First-principles data

[HSE06] O-vacancy defect near the interface between SiO₂ and Si(110), d = 4.3 Å from interface 1 into a-SiO₂, local coordination 2 × Si (remark: one site in one model; this method missed its lab check): A_iso(29Si) of the atom with the highest spin population, q = +1 = -1203.6 MHz